Calculated properties

tetragonal CdO2S12Sn4Sr4Zn [P-4] by r²SCAN+rVV10 → volume 25 Å³ per atom
trigonal Cd2HgSe3 [P3m1] by LDA → volume 27 Å³ per atom
monoclinic Ag2PtSn4 [C2/m] by vdW-DF-cx (remark: doubtful: it includes the strain energy of another functional's geometry) → energy of formation -0.2 eV per atom
tetragonal Cu2O2Sr [I41/amd] by evGW@r²SCAN → calculated smallest direct gap 3.272 eV [experiment: band gap = 3.3 eV (298 K)]
trigonal Mg6S2SeTe3 [P31m], biaxial ε∥ = +1%, (0001) plane by r²SCAN0 → calculated band gap 3.5 eV
orthorhombic Ca2SnO4 (calcium orthostannate) [Pbam], biaxial ε∥ = -1.5%, (001) plane by rigid-ion Morse (force field) → energy relative to the unstrained cell 4.725 meV/atom, mean in-plane stress, positive in tension -3.885 GPa
rhombohedral CdCl3Na [R-3], constrained to the NaCdBr3 lattice by HLE17 → calculated smallest direct gap 4.654 eV
rhombohedral CaCu3Ge3O12Si [R-3] by LDA+U → net moment 0.1 μB per atom
monoclinic Co3FeTi12 [C2/m], biaxial ε∥ = -2%, (001) plane by r2SCAN → density of states within about 0.4 eV of the Fermi level 1.089 states/eV per atom, energy relative to the unstrained cell 10.29 meV/atom, mean in-plane stress, positive in tension -5.046 GPa
Na4AlGaF10 [C2/m] by LDA → calculated band gap 5.6 eV
hexagonal Al3Ni2Y [P6/mmm] by PBE → volume 16 Å³ per atom
PbBi2Te2Se2 [P2/m], -3% uniaxial strain along [100] by revTPSS (remark: doubtful: the gap is so narrow that the bands may be inverted) → hole mass (harmonic mean over directions) 0.205 m_e
tetragonal GaMnSn [I4/mmm], ferromagnetic configuration by r2SCAN → net moment 1.2 μB per atom
tetragonal C4MgO4 [I41/amd] by r2SCAN → hole mass (harmonic mean over directions) 3.150 m_e
TaIr7 [Fm-3m] by GFN1-xTB (tight binding) (remark: without LO-TO splitting) → top optical phonon 152 cm⁻¹
trigonal ClPTe [P3m1], constrained to the TeAsCl lattice by r²SCAN+D3(BJ) → shear modulus (Hill average) 16.65 GPa, Young's modulus (Hill average) 39.21 GPa, elastic constant C11 74.42 GPa, elastic constant C12 11.45 GPa, elastic constant C13 6.98 GPa
tetragonal N2NiOSr3 [P4/mmm], biaxial ε∥ = +1.5%, (001) plane by vdW-DF-cx → net moment 0.0 μB per atom
HfTaNb2S8 [C2/m], +3% biaxial strain in the (100) plane, other dimensions held by r2SCAN → density of states within about 0.4 eV of the Fermi level 0.418 states/eV per atom
trigonal AgAl6CuPt2 [P3m1] by r2SCAN → density of states within about 0.2 eV of the Fermi level 0.185 states/eV per atom
triclinic Br2CuFeI2 [P1] by r²SCAN+rVV10 → largest spin moment on one atom 3.714 μB
monoclinic Ta2O5 (tantalum pentoxide) [C2/m], pressurized to 12 GPa by PBEsol → median energy of the optical transitions 6.696 eV
hcp Co [P63/mmc], spins 90° spiral by PBEsol (remark: doubtful) → density of states within about 0.4 eV of the Fermi level 1.683 states/eV per atom, energy relative to the parallel start 121.4 meV per Co atom
orthorhombic AlHf3N [Cmcm] by HISS → density of states within about 0.2 eV of the Fermi level 0.356 states/eV per atom
orthorhombic Pb2S3Sn [Amm2] by rev-vdW-DF2 → volume 25 Å³ per atom